{"compound": "wurtzite beryllium oxide", "space_group": "P63mc, No. 186", "system": "cobalt substitutional on beryllium, 1 in 36", "method": "PBEsol+SOC", "net magnetic moment of the simulation cell (spin only) [μB]": 2.999, "highest spin moment of any atom [μB]": 2.424, "maximum absolute m_orb over all atomic sites [μB]": 0.145}
{"compound": "Ta2VO6", "space_group": "P42/mnm, No. 136", "system": "lithium substitutional on vanadium, 1 in 4", "method": "r²SCAN", "remark": "not the ground state", "net magnetic moment of the simulation cell (spin only) [μB]": 8, "highest spin moment of any atom [μB]": 2.070}
{"compound": "Mg2Cd3ZnS6", "space_group": "P3m1", "system": "Ag substituting for Cd (site 1 of 3), 1 in 12", "method": "r2SCAN+rVV10", "remark": "doubtful: the moment doesn't fit the electron count, so bands are partly filled on this k-mesh", "net magnetic moment of the simulation cell (spin only) [μB]": 0.804, "highest spin moment of any atom [μB]": 0.168}
{"compound": "AsP3", "space_group": "R3, No. 146", "system": "neutral phosphorus vacancy, 36-atom cell", "method": "r²SCAN", "net magnetic moment of the simulation cell (spin only) [μB]": 1, "highest spin moment of any atom [μB]": 0.304}
{"compound": "NaLuRuH6", "space_group": "F-43m, No. 216", "system": "neutral lutetium vacancy, 36-atom cell", "method": "r2SCAN+SOC", "net magnetic moment of the simulation cell (spin only) [μB]": 2.989, "highest spin moment of any atom [μB]": 0.620, "maximum absolute m_orb over all atomic sites [μB]": 0.031}
{"compound": "LaAuO3", "space_group": "P21/m, No. 11", "system": "magnesium substitutional on gold, 1 in 6", "method": "GGA-PBEsol", "net magnetic moment of the simulation cell (spin only) [μB]": 1, "highest spin moment of any atom [μB]": 0.123}
{"compound": "Ba2OsInO6", "space_group": "Fm-3m, No. 225", "system": "strontium substitutional on barium, 1 in 8", "method": "OFR2", "remark": "not the ground state", "net magnetic moment of the simulation cell (spin only) [μB]": 12, "highest spin moment of any atom [μB]": 1.952}
{"compound": "Pb7SnS8", "space_group": "P4/mmm", "system": "neutral S-on-Pb antisite (site 4 of 4), 32-atom cell", "method": "AM05", "remark": "doubtful: the moment doesn't fit the electron count, so bands are partly filled on this k-mesh", "net magnetic moment of the simulation cell (spin only) [μB]": 1.734, "highest spin moment of any atom [μB]": 0.649}
{"compound": "Mg8SiGe3", "space_group": "Pm-3m, No. 221", "system": "neutral germanium vacancy, 24-atom cell", "method": "mBJ", "remark": "doubtful: the moment doesn't fit the electron count, so bands are partly filled on this k-mesh", "net magnetic moment of the simulation cell (spin only) [μB]": 0.815, "highest spin moment of any atom [μB]": 0.014}
{"compound": "BaB2GeO6", "space_group": "R-3", "system": "P substituting for O, 1 in 24", "method": "r2SCAN+rVV10", "net magnetic moment of the simulation cell (spin only) [μB]": 1, "highest spin moment of any atom [μB]": 0.306}
{"compound": "ZrSn2Se6", "space_group": "P-3m1, No. 164", "system": "antimony substitutional on selenium (site 3 of 3), 1 in 24", "method": "rev-vdW-DF2", "remark": "doubtful", "net magnetic moment of the simulation cell (spin only) [μB]": 0.332, "highest spin moment of any atom [μB]": 0.064}
{"compound": "SnGe2C", "space_group": "P-6m2, No. 187", "system": "neutral native carbon interstitial, 32-atom cell", "method": "HISS", "remark": "doubtful: the run may have ended in a false, metastable or unconverged electronic or spin state", "net magnetic moment of the simulation cell (spin only) [μB]": 0.500}